formula, symmetry, case, functional, remark, result
orthorhombic-II zirconia, -, -, PBEsol, -, hole mass (harmonic mean over directions) 1.115 m_e
KGeI3 (potassium germanium iodide), "R3m, No. 160", -, LDA+SOC, -, hole mass (harmonic mean over directions) 0.248 m_e
LaLuY2O6, P3m1, -, revTPSS, -, hole mass (harmonic mean over directions) 1.134 m_e
SnGeS4, -, two-dimensional structure, PW91, -, hole mass (harmonic mean over directions) 0.462 m_e
Zn3SeTe2, "P3m1, No. 156", -, r2SCAN, -, hole mass (harmonic mean over directions) 0.242 m_e
PbGe2Si9C12, "P3m1, No. 156", -, GFN1-xTB (tight binding), doubtful, hole mass (harmonic mean over directions) 1.119 m_e
yttrium zirconate pyrochlore, -, -, PW91, doubtful, hole mass (harmonic mean over directions) 1.261 m_e
Ba2ZrSnO6, Fm-3m, -, PBEsol, doubtful, hole mass (harmonic mean over directions) 1.178 m_e
Ge2Bi2Te5, "Cm, No. 8", -, PBEsol, doubtful: the gap is so narrow that the bands may be inverted, hole mass (harmonic mean over directions) 0.190 m_e
ScAsSe2Te, "R3m, No. 160", -, PBE+D3(BJ), doubtful: the gap is so narrow that the bands may be inverted, hole mass (harmonic mean over directions) 0.127 m_e
Si2Se3S, "C2, No. 5", -, PBEsol, -, hole mass (harmonic mean over directions) 0.881 m_e; energy of mixing from SiS2 and SiSe2 in the I-42d structure 4.258 meV/atom
ScInGe2O7, C2, -, r2SCAN, -, hole mass (harmonic mean over directions) 1.597 m_e